First-principles data

theta-Al2O3, complex formed by a silicon atom occupying an aluminum lattice site and an aluminum monovacancy; DFT-HSE06 (remark: the host may rearrange around Si_Al–v_Al(+2)); net spin moment (charge +2) 4 μB
alpha-quartz SiO2 in P3221, complex formed by an aluminum atom occupying a silicon lattice site and a boron atom occupying a silicon lattice site; DFT-HSE06; net spin moment (charge -1) 1 μB; net spin moment (charge -2) 0 μB
HfO2 in Pca21, complex formed by an aluminum atom occupying a hafnium lattice site and a tantalum atom occupying a hafnium lattice site; DFT-HSE06 (remark: some electrons of Al_Hf–Ta_Hf(-8) may be the host's own; Al_Hf–Ta_Hf(-8) may not be converged); net spin moment (charge -8) 0 μB
c-Si, selenium-vacancy complex; DFT-HSE06; net spin moment (charge +1) 1 μB; net spin moment (charge -1) 1 μB